Computed values

## SnIn2ZnSr (I4mm)
r2SCAN+rVV10 results
G: 21 GPa
elastic modulus (E): 54 GPa

## RhHg3Ag8Ge4Te8S8 (P1)
r²SCAN results
G: 14 GPa
elastic modulus (E): 39 GPa

## PdGe32Si31 (P-43m)
r²SCAN results
G: 43 GPa
elastic modulus (E): 110 GPa

## Cs3IO5 (P4/nmm)
r²SCAN results
G: 10 GPa
elastic modulus (E): 27 GPa

## GaBi15Gd16O48 (R3)
r²SCAN results
G: 37 GPa
elastic modulus (E): 95 GPa

## Bi3AsTe3 (P2_1/m)
r2SCAN+rVV10 results
G: 18 GPa
elastic modulus (E): 45 GPa

## AlB2-type VB2
GGA-PBEsol results
G: 257 GPa
elastic modulus (E): 599 GPa
experimental value: Young's modulus = 510 GPa

## SnAlO3 (P-31m)
r²SCAN results
G: 50 GPa
elastic modulus (E): 131 GPa

## Nb5S4 (I4/m)
r2SCAN+D4 results
G: 67 GPa
elastic modulus (E): 174 GPa

## Tb3NbO7 (C2221)
r²SCAN results
G: 84 GPa
elastic modulus (E): 213 GPa

## Ga2GeO5 (Pnma)
r²SCAN results
G: 64 GPa
elastic modulus (E): 167 GPa

## AgInSnSe4 (I-4)
r²SCAN results
G: 15 GPa
elastic modulus (E): 37 GPa